DFT results

Compound & Symmetry & Functional & Result \\
\hline
InGd2SbO7 & Imma & r2SCAN, with HSE06's ε∞ & max. Gamma-point phonon frequency (incl. LO/TO splitting) 783 cm^-1; width of the negative-permittivity region between 770 and 1250 cm⁻¹ 0 cm^-1 \\
CuMg2V2O8 & P21/c & r2SCAN, with HSE06's ε∞ & max. Gamma-point phonon frequency (incl. LO/TO splitting) 982 cm^-1; static birefringence 0.311 \\